DFT results

compound, symmetry, system, theory, result
HfMoZr4N6, #6, uniaxial strain ∥ [001]: +1.2%, PBEsol, calculated bandgap 0.0 eV
ordered Sr0.5Ca0.5CoIn4, #25, -, r2SCAN, volume per atom 23 A^3/atom